According to scalar-relativistic r2SCAN, a single gas-phase pair of neutral Rb and W atoms (lowest-energy state found, μ > 0 for W(δ+) polarity) has a dipole moment μ at an interatomic distance of 1.4 Å of -0.57 D, a dipole moment μ at an interatomic distance of 1.5 Å of -0.94 D, a dipole moment μ at an interatomic distance of 1.6 Å of -1.43 D, a dipole moment μ at an interatomic distance of 1.8 Å of -5.74 D, a dipole moment μ at an interatomic distance of 2 Å of -6.01 D and a dipole moment μ at an interatomic distance of 2.2 Å of -6.28 D.

According to ωB97M-V without VV10//ωB97X-D3(BJ), gaseous TiO(OH) (name: hydroxooxotitanium) has a dipole moment of 4.06 D.